DFT results

a mean-field microkinetic model on optB88-vdW//rev-vdW-DF2 (worse than guessing on published processes) run on thermal ALD of Mo on Mo(110) from Mo(CH2CHCH2)Cp(CO)2, then O3, doses: 10 Pa for 2 s then 100 Pa for 10 s, with 5 s purges (remark: this model missed its lab check; the precursor already loosens a ligand as it lands; the model has no sink for the precursor's carbon, so any that stays limits growth; saturation is unsure, as dense layers rebuild the surface; no growth of Mo, with solid MoO2 favoured; that may be false, as this functional puts deposition too far uphill) finished: net GPC (Mo, 100 °C) = 0.00 atoms/nm², net GPC (Mo, 200 °C) = 0.00 atoms/nm²